Calculated properties

compound, system, functional, remark, result
bare Cu(111), "N atom (bonded to C and W) of intact adsorbed W(NtBu)2(NMe2)2, coverage 0.67 per nm²", r²SCAN ΔSCF on r²SCAN+rVV10 geometries, "its lab check passed, but had no case like this; a charge-transfer final state, so the main line may lie higher", "binding energy of the N 1s photoemission line (zero at the Fermi level, calibrated using one measured line) 397.31 eV"
bare β-Si3N4 (0001) surface, "N atom (in C6H18N3Ti; bonded to 2 C and Ti, and to Si of the surface; one of 2 alike) of reacted Ti(NMe2)4 (split into C6H18N3Ti (on N and Si) and C2H6N (on Si)), surface concentration Γ = 0.67 nm⁻²", HSE06 ΔSCF on r²SCAN+rVV10 geometries, "its lab check passed, but had no case like this; the surface is metastable, as it has a lower form; other products may be lower", BE(N 1s) relative to E_vac of the surface prior to adsorption (single-line experimental calibration) 404.55 eV; ΔE_B(N 1s) relative to the substrate line 1.89 eV
"TiN(111), with a full layer of NH in the places of the next N", "N atom (in C7H13N2Ti; bonded to 2 C and Ti; accepting an H bond from N) of the adsorbed product of the step N-Ti(C5H5)(NMe2)2* + NH3 → N-Ti(C5H5)(NH2)(NMe2)* + HNMe2 (earlier: TiCp(NMe2)3 binds at N-H and loses NMe2 as HNMe2), coverage 1.08 per nm²", r²SCAN ΔSCF on r²SCAN+rVV10 geometries, "its lab check passed, but had no case like this; an idealized termination; the product may have lower forms; the hole is probably overscreened in this small cell", "binding energy of the N 1s photoemission line (zero at the Fermi level, calibrated using one measured line) 398.45 eV; ΔE_B(N 1s) relative to the substrate line 1.23 eV; final-state term of ΔE_B(N 1s) relative to the substrate peak 1.22 eV"
"ZrO2(-111) (monoclinic, hydroxylated, bridging OH at 4.5 nm⁻²)", "N atom (bonded to H, N and C; donating an H bond to O) of intact adsorbed benzotriazole, surface concentration Γ = 0.75 nm⁻²", r²SCAN ΔSCF on r²SCAN+rVV10 geometries, "its lab check passed, but had no case like this; at best metastable, as a reacted form is lower; a bond of the surface opens", BE(N 1s) relative to E_vac of the surface prior to adsorption (single-line experimental calibration) 405.40 eV
nitrided SiO2 on Si0.75Ge0.25(110) pseudomorphically strained to Si, N atom (bonded to 3 Si at 1.69 to 1.78 Å; 0.0 Å from the defect's centre; 0.2 Å into the Si0.75Ge0.25 from the interface) at an N dangling bond (backed by two Si) (charge +1; 0.2 Å into the Si0.75Ge0.25 from the interface) in a stack, HSE06 ΔSCF, atoms' shifts narrowly missed their lab check; one small model of the interface; the defect has rebonded away from its first site, "N 1s line position on the binding-energy scale (Si0.75Ge0.25 VBM at zero, calibrated to one measured line) 397.78 eV"
a-HfO2 with Pt(111) top and bottom electrodes, added N atom (bonded to 3 Pt at 1.96 to 1.98 Å and 1 Hf at 2.22 Å; 0.9 Å outside the electrode's outer plane) at interstitial N (0.9 Å outside the electrode's outer plane) in a stack, PBEsol ΔSCF on r²SCAN geometries, "atoms' shifts narrowly missed their lab check; one small model of the interface; the stack has a lower, rebuilt form; the oxide's binding energies are probably too high", "N 1s CEBE (zero at E_F, scale calibrated to one measured line) 397.68 eV"
GaN(0001) surface with 3/4 of the topmost Ga atoms terminated by NH2 and the remaining 1/4 by NH3, "surface N atom (bonded to 3 H and Ga; donating 2 H bonds to N, donating an H bond to O; 0.1 Å below the adsorbate-free surface's top heavy atom) beside reacted acetic acid (split into C2H3O2 (with no bond to the surface) and H (on N)), surface concentration Γ = 0.95 nm⁻²", r²SCAN ΔSCF on r²SCAN+rVV10 geometries, "its lab check passed, but had no case like this; the slab has an unscreened polarization field; the slab's own field lowers the top's lines by roughly 0.2 eV against the substrate's; other products may be lower", BE(N 1s) relative to E_vac of the surface prior to adsorption (single-line experimental calibration) 403.40 eV; ΔE_B(N 1s) relative to the substrate line 2.46 eV; N 1s BE shift from the substrate line (initial-state part only) 0.92 eV
clean Si0.5Ge0.5(100)-p(2×2) with buckled dimers, "N atom (bonded to 3 H, and to Si of the surface) of intact adsorbed NH3, surface concentration Γ = 0.82 nm⁻²", r²SCAN ΔSCF on r²SCAN+rVV10 geometries, one random arrangement of the alloy, BE(N 1s) relative to E_vac of the surface prior to adsorption (single-line experimental calibration) 406.75 eV
bare Au(111), "N atom (in C2H6N; bonded to 2 C, and to 2 Au of the surface) of the adsorbed product of the step SiMe3(NMe2) → SiMe3* + NMe2*, coverage 0.86 per nm²", RPBE ΔSCF on r²SCAN+rVV10 geometries, "its lab check passed, but had no case like this; the real surface's full reconstruction is left out; the product may have lower forms", "binding energy of the N 1s photoemission line (zero at the Fermi level, calibrated using one measured line) 397.45 eV"
clean InP(110), "N atom (in C2H6N; bonded to 2 C, and to In of the surface) of the adsorbed product of the step Ti(NMe2)4 → Ti(NMe2)3* + NMe2*, surface concentration Γ = 0.68 nm⁻²", HSE06 ΔSCF on r²SCAN+rVV10 geometries, "its lab check passed, but had no case like this; the product may have lower forms", BE(N 1s) relative to E_vac of the surface prior to adsorption (single-line experimental calibration) 401.77 eV
amorphous SiO2 with 4.1 F per nm², "N atom (bonded to 2 C and Hf; N-C 1.45 to 1.46 Å, N-Hf 2.09 Å) of intact adsorbed HfCp(NMe2)3, coverage 0.69 per nm²", r²SCAN ΔSCF on r²SCAN+rVV10 geometries, "its lab check passed, but had no case like this; one small patch, and a learned potential made the glass; the surface is metastable, as it has a lower form", BE(N 1s) relative to E_vac of the surface prior to adsorption (single-line experimental calibration) 403.30 eV
"dimerized Si(100) (2×1) with a monolayer of F, one on each dimer atom", "N atom (bonded to 2 C and Ti; one of 3 alike) of intact adsorbed Ti(NMe2)4, surface concentration Γ = 0.85 nm⁻²", HSE06 ΔSCF on r²SCAN+rVV10 geometries, "its lab check passed, but had no case like this; partly dissociated, with a bond stretched by over 18%; at best metastable, as a reacted form is lower", BE(N 1s) relative to E_vac of the surface prior to adsorption (single-line experimental calibration) 403.99 eV